Simulation summary

We ran r2SCAN+rVV10 on the etch step (*N)2GeF2 + HF(g) + H2O(g) → (*N)GeF3···*NH + H2O(g) (HF adding across the Ge-N back bond, with H2O as the proton's relay; once the site has reacted with 1 HF; Ge in place of the reacting Si atom; the site also has a dative bond to *NH2) on β-Si3N4(0001) with 6.0 NH2 and 6.0 NH per nm² (1.50 nm² cell) (remark: not checked against measurements) and found that its reaction energy (from the separated reactants to the separated products) is -0.69 eV, its reaction energy (from the separated reactants to the separated products, at the best site found) is -0.80 eV, its reaction energy (from the separated reactants to the adsorbed products, before desorption) is -1.30 eV and its desorption energy of the gaseous product is 0.61 eV.

We ran DD-r2SCAN on a Te-for-O substitution (Te_O) in monoclinic hafnium dioxide (on O bonded to 3 Hf at 2.08 Å on average, magnetization 1 μB per cell at charge +1 and 0 μB per cell at charge 0) (remark: it has rearranged away from the named sites; one charge is never the lowest (negative U); the host also self-traps holes; such barriers missed their lab check, and real ones can be far lower) and found that its Marcus capture barrier (hole capture at charge 0) is 0.93 eV.

When the reaction HCl(g) → HCl(surface, split or whole) on Si(111) with a full top-site H termination (one H per top Si atom) after adsorbing 0.9 HCl per nm² (periodic surface cell, 1.15 nm² in area) is calculated with HSE06//r2SCAN+rVV10 (remark: r2SCAN+rVV10 missed its lab check on metals; a rebuilt layer, which a real surface needn't reach), the mean reaction energy (from zero up to this coverage) is -0.06 eV.

We ran DFT (r2SCAN) on an O atom (bonded to 2 Ga and 1 Zn; 3.05 Å from the defect) at an O vacancy (charge +2; the missing O was bonded to 1 Ga and 3 Zn; nearest metals Ga at 2.1 Å, Zn at 2.2 Å, Zn at 2.2 Å, Zn at 2.2 Å and Ga at 3.0 Å) in amorphous Ga-Zn oxide (Ga:Zn = 1:1) (remark: such values missed their lab check; a learned potential made the glass; includes a lasting rearrangement of the glass) and found that its quadrupole coupling C_Q of ¹⁷O is 5.55 MHz and its field-gradient asymmetry η is 0.32.

When SiBrCl2 adsorbed on Si-terminated tetragonal MoSi2(112) is calculated with optB88-vdW//rev-vdW-DF2 (remark: the same calculation in rev-vdW-DF2 missed its lab check), the formation energy (against HCl(g), SiH4(g), HBr(g) and H2(g)) is -3.69 eV.

When an N atom (bonded to H and 2 C) of intact adsorbed imidazole on dried amorphous SiO₂ substrate with exposed, strained silicon sites and 1.4 × 10¹⁴ free OH groups per cm² (adsorbed at a surface density of 0.69 × 10¹⁴ per cm²) is calculated with PBEsol ΔSCF on r2SCAN+rVV10 geometries (remark: not checked against measurements; one small patch, and a learned potential made the glass; the surface is metastable, as it has a lower form), the core-level N 1s binding-energy shift (relative to N bonded to H and 2 C in gaseous imidazole) is 1.71 eV.

When a Ga atom (bonded to 6 O at 1.88 to 2.34 Å) in melt-quenched amorphous InGaZnO₄ (quench rate 270 K/ps) (undefected host, quenched structure no. 4) is calculated with DFT (r2SCAN) (remark: such values missed their lab check; a learned potential made the glass; the sign means little, as η is near 1), the quadrupole coupling C_Q of ⁷¹Ga is 24.5 MHz and the field-gradient asymmetry η is 0.96.

We ran r2SCAN+rVV10 on the reaction Si-H + H2O → Si-OH + H2 of one molecule with one Si-H bond in a-SiN:H ([H] = 20 at.%, cell composition Si₄₄N₆₂H₂₆) (at one 1.48 Å bond picked for a low transition state, with the attacked Si bonded to 1 H and 3 N, and the leaving H to 1 Si, with the molecule beside it, before it reacts) (remark: the glass is a bond-switching model) and found that its distance from the attacked Si to the leaving H is 1.48 Å, its distance from the attacked Si to the molecule's O is 5.23 Å, its distance from the molecule's O to the transferred H is 0.99 Å and its distance from the leaving H to the transferred H is 3.87 Å.

When an O atom (bonded to 3 In; 3.21 Å from the defect) at an O vacancy (charge +2; the missing O was bonded to 4 In; nearest metals In at 2.3 Å, In at 2.5 Å, In at 2.5 Å, In at 2.6 Å and In at 3.1 Å) in amorphous In2O3 is calculated with DFT (r2SCAN) (remark: not checked against measurements; a learned potential made the glass; without the cell's charged background, about 0.2 eV higher per unit of positive charge; with the core hole its sign may differ), the initial-state O 1s binding-energy shift (relative to its element's mean in the defect-free film) is 0.11 eV and the initial-state O 1s binding-energy shift (relative to the same atom without the defect) is 0.33 eV.

We ran HISS on a carbon divacancy (Vac_C–Vac_C) in 4H-silicon carbide (both on k sites of C, spin moment 1 μB in charge state -1 and 0 μB in charge state -2) (remark: such values missed their lab check) and found that its vertical photoionization energy (electron release from charge -2) is 0.98 eV and its vertical emission energy if radiative (hole capture at charge -2) is 2.70 eV.

When the gas-phase reaction LaCp2I → LaCp2 + I is calculated with ωB97M-V//PBE0-D3(BJ) (remark: not checked against measurements), the bond dissociation enthalpy at 298 K is 393.9 kJ/mol, the Gibbs energy of reaction at 298 K and 1 bar is 362 kJ/mol, the Gibbs energy of reaction at 500 K and 1 bar is 339 kJ/mol and the Gibbs energy of reaction at 700 K and 1 bar is 315 kJ/mol.

We ran PBEsol ΔSCF on HSE06+D3(BJ) geometries on an O atom (bonded to 1 H at 0.96 Å and 2 Hf at 2.15 to 2.18 Å; 1.5 Å into the amorphous HfO2 from the interface) in a stack of amorphous HfO₂ film on a monolayer of WSe₂ (remark: atoms' shifts narrowly missed their lab check; one small model of the interface) and found that its core-level O 1s binding-energy shift (relative to the mean line inside the amorphous HfO2) is 1.36 eV, its initial-state part of the O 1s shift (relative to the mean line inside the amorphous HfO2) is 0.69 eV and its final-state (screening) part of the O 1s shift (relative to the mean line inside the amorphous HfO2) is 0.67 eV.

We ran harmonic transition-state theory on rev-vdW-DF2 on TiI₄* + SiH₃* → TiI₃* + SiH₃I* on C54-TiSi₂(111) (Si termination) (remark: this method missed its lab check on barriers; a pose with a barely broken bond is lower) and found that its log10 of the backward rate constant in s⁻¹ (300 °C, per site at unit coverages) is 7.0.

We ran B2GP-PLYP-D3(BJ)//ωB97X-D3(BJ) on gaseous SCl (name: sulfur monochloride) and found that its adiabatic ionization energy is 9.52 eV and its adiabatic electron affinity is 2.41 eV.

When Ruddlesden-Popper-type Ca₃Ti₂O₇ ((001) film at +2% biaxial strain, space group Cmc21, the ideal Ruddlesden-Popper cell's axes a ≤ b, single domain at 0 K and fixed strain) is calculated with DFT-LDA (remark: the same calculation in r2SCAN+rVV10 missed its lab check; the cell is polar, so this may be a frozen ferroelectric's response), the lowest principal static permittivity is 22.0, the middle principal static permittivity is 57.4 and the highest principal static permittivity is 72.0.

We ran r2SCAN+rVV10 on the etch step CF4(g) → CF3 (on 1 Cu) + F (on 2 Cu) (CF4 breaking its C-F bond) on bare Cu(100) surface (periodic surface cell, 1.01 nm² in area) and found that its Bader charge of the reacting Cu atom at the transition state is 0.19 e, its Bader charge of the reacting C atom at the transition state is 2.20 e and its Bader charge of the reacting F atom at the transition state is -0.67 e.

We ran optB88-vdW//rev-vdW-DF2 on the reaction Al(N(CH3)2)2I* → Al(N(CH3)2)I* + N(CH3)2* on Al-terminated θ-CuAl2(001) (remark: the same calculation in rev-vdW-DF2 missed its lab check) and found that its activation barrier from the adsorbed reactant is 0.90 eV and its energy of the transition state relative to the gas-phase reactant is -2.05 eV.

When the reaction AsH3(g) → AsH2* + H* (dissociative adsorption) at the two atoms of one dimer (bare Ge and bare Ge) on clean Ge(001)-2x1 with its in-plane lattice constant changed by −1.5% (slab model with a 2.48 nm² lateral cell) is calculated with transition-state theory on r2SCAN+rVV10 (remark: this method missed its lab check on barriers), the log10 of the rate of crossing the barrier in s⁻¹ (from the gas at 1 Torr, per free site, 300 °C) is 2.9, the log10 of the rate of crossing the barrier in s⁻¹ (from the gas at 1 Torr, per free site, 400 °C) is 2.8, the log10 of the rate of crossing the barrier in s⁻¹ (from the gas at 1 Torr, per free site, 500 °C) is 2.8, the log10 of the rate constant of crossing the barrier in s⁻¹ (from the adsorbed state, 300 °C) is 6.6, the log10 of the rate constant of crossing the barrier in s⁻¹ (from the adsorbed state, 400 °C) is 7.5 and the log10 of the rate constant of crossing the barrier in s⁻¹ (from the adsorbed state, 500 °C) is 8.1.

When the initial uptake of (2,4-dimethylpentadienyl)(ethylcyclopentadienyl)ruthenium after the inhibitor butanal (100 Pa; a layer with a one-molecule gap in each cell wherever it stays) on pristine TiN(100) compared to amorphous Si₃N₄ bearing NH₂ (4.3 nm⁻²) and NH (4.3 nm⁻²) (precursor partial pressure 10 Pa) is calculated with transition-state theory on rev-vdW-DF2//r2SCAN+rVV10 (no better than guessing on published processes) (remark: this method missed its lab check on sticking probabilities; first steps on ideal surfaces, not a film's selectivity; one patch of a glass that a learned potential made; the limits are for a further step that takes 1 s or no time; the slab has a lower form; this approach missed its lab check on selectivity; uptake on Si3N4 may be too low; uptake on TiN(100) may be too low), the lower limit of log10 of the uptake rate on TiN(100) over that on Si3N4 (150 °C) is -49.1 and the upper limit of log10 of the uptake rate on TiN(100) over that on Si3N4 (150 °C) is -41.8.

When the reaction cyclo[CCCH2CH2CCH(O)CH2CH2]* + O* → cyclo[CCCH2CH2CH(O)CCHCH2]* + OH* on Ir(211) is calculated with harmonic transition-state theory on RPBE//rev-vdW-DF2, the log10 of the forward rate constant in s⁻¹ (200 °C, per site at unit coverages) is -4.4, the log10 of the forward rate constant in s⁻¹ (300 °C, per site at unit coverages) is -1.3, the log10 of the forward rate constant in s⁻¹ (400 °C, per site at unit coverages) is 0.8 and the log10 of the backward rate constant in s⁻¹ (300 °C, per site at unit coverages) is -4.0.

We ran LC-ωPBE-D3(BJ)/SMD//B3LYP-D4 on the aqueous cleavage of the Si-O bond of Si(OH)3-OGe(OH)3 (a cluster model of SiGe's oxide) by water (helped by H3PO4) (plus 3 explicit H2O, etchant conc. 1 M, proceeding associatively) (remark: this method missed its lab check) and found that its Gibbs energy barrier at 25 °C (largest rise from the reactants or any minimum reached first) is 76.3 kJ/mol and its log10 of the Eyring rate per bond in s⁻¹ (25 °C, 1 mol/L of etchant) is -0.6.

When an ordered monolayer of the silanetriol C4H12O3Si (O-H* + R-Si(OH)3 → O-Si(OH)2R* + H2O, R = butyl) on OH-terminated α-Al₂O₃(0001) with a bridging OH density of 15.3 nm⁻² is calculated with optB88-vdW on rev-vdW-DF2 geometries (remark: not checked against measurements; the silanes aren't cross-linked; a small difference, which magnifies errors), the reaction energy per added molecule (on going from 3.41 to 5.11 per nm², negative if favourable) is 0.4 eV.

We ran DFT (r2SCAN) on complex of one oxygen vacancy and 2 hydrogen atoms near the a-HfO₂/a-InGaZn₄O₇ interface (0.6 Å into the a-InGaZn₄O₇ from interface 1) (remark: one site in one model; not checked against measurements) and found that its binding energy (positive if bound) relative to 2 free H atoms (charge +1 before and after) is 4.06 eV and its binding energy (positive if bound) relative to 2 free H atoms (charge 0 before and after) is 4.82 eV.

When an isolated 0.64 nm thick (0001) slab of Ru (ruthenium metal) (P6₃/mmc) (3-atomic-layer slab, ordered H adsorption on the top side at a coverage of 7.9 × 10¹⁴ atoms/cm²) is calculated with PBEsol on rescaled r2SCAN geometries, the density of states at the Fermi level (per atom of the conductor) is 0.935 states/(eV atom).

We ran HSE06 on r2SCAN geometries on the C recoil in C (carbon) (Fd-3m) (E_PKA = 61.6 eV, single run, coordination 4 C, 184-atom box, 0 K, recoil angle ≈3° to [110] and 37° to a PKA-to-neighbor bond vector, impact parameter b = 0.1 Å for C 2.5 Å ahead) (remark: not checked against measurements; run without spin, though a magnetic state lies lower) and found that its energy stored in the relaxed damage is 26.58 eV.

We ran ωB97M-V/SMD//B3LYP-D4 on the second transition state in the aqueous cleavage of the Si-H bond of SiH(SiH3)2-H (a cluster model of silicon) by NH2O⁻ (3 further explicit waters, etchant at 1 mol/L, associative path; at this point: Si-H breaks and H transfer) and found that its Si-H Wiberg bond order (bond to the leaving group) is 0.14, its intrinsic atomic orbital charge on the central Si is 0.60 e and its intrinsic atomic orbital charge on the leaving H is -0.26 e.

When an O atom (bonded to 2 In and 1 Zn at 1.94 to 2.18 Å) in amorphous In-Ga-Zn oxide (In:Ga:Zn = 2:1:1) (defect-free, quenched sample 5) is calculated with DFT (r2SCAN) (remark: such values missed their lab check; a learned potential made the glass; the sign means little, as η is near 1), the quadrupole coupling C_Q of ¹⁷O is 5.16 MHz and the field-gradient asymmetry η is 0.98.

When AlN (wurtzite), Zn content 4.17% and V content 2.08% of cation sites (no applied stress, one SQS realization with cell contents Al₄₅Zn₂VN₄₈) is calculated with DFT (r2SCAN) (remark: not checked against measurements), the lattice constant a is 3.116 Å and the lattice constant c is 4.991 Å.

We ran r2SCAN+rVV10 on In-doped wurtzite GaN with In on 4.17% of cation sites (no applied stress, one SQS realization with cell contents Ga₄₆In₂N₄₈) (remark: not checked against measurements) and found that its longitudinal sound speed along c at open circuit is 8.03 km/s.

We ran rev-vdW-DF2 on CH3OH adsorbed on Al/Sc-terminated Al3Sc(111) and found that its shortest bond from adsorbate O to surface Sc is 2.25 Å, its C-H bond length within the adsorbate is 1.10 Å, its C-O bond length within the adsorbate is 1.45 Å and its O-H bond length within the adsorbate is 0.98 Å.

When a neutral Ge atom interacting with a neutral Nb atom in vacuum (zero of energy at infinitely separated atoms, lowest electronic state obtained) is calculated with scalar-relativistic MP2 (remark: not checked against measurements), the interaction energy (0.9 Å apart) is 231.2 eV, the interaction energy (1 Å apart) is 148.6 eV, the interaction energy (1.1 Å apart) is 96.11 eV, the interaction energy (1.2 Å apart) is 61.98 eV, the interaction energy (1.3 Å apart) is 39.45 eV and the interaction energy (1.4 Å apart) is 24.59 eV.

We ran TASK on r2SCAN geometries on 3C-SiC (F-43m) containing 1.8×10²¹ cm⁻³ of substitutional In_C (3.7% of the C sublattice) (periodically repeated neutral dopants, lattice constants fixed at the undoped r2SCAN values, no SOC) (remark: not checked against measurements) and found that its band velocity relative to the undoped band's (corrected for the array's band folding, valence band, at the level that one hole per dopant would reach) is 0.70, its spectral weight kept by the unfolded band (valence band, at the level that one hole per dopant would reach) is 68 %, its share of the band on In (valence band, at the level that one hole per dopant would reach) is 1.7 % and its share of the band on the replaced atom before doping (valence band, at the level that one hole per dopant would reach) is 2.7 %.